Simulation summary

HSE06+D3(BJ) gives monoclinic ordered ZrS1.5Te0.5 (Pm) a calculated energy band gap of 0.20 eV.
GGA-PBEsol gives tetragonal Pd5ZnAs (P4/mmm) a calculated energy band gap of 0.00 eV.
HSE gives orthorhombic SnS2 (Pbcn) a calculated energy band gap of 0.00 eV. Experiment gives SnS2 (P-3m1) a band gap of 2.2 eV (n-type).
HSE gives tetragonal LaSi2TaO8 (I-4m2) a calculated energy band gap of 4.60 eV.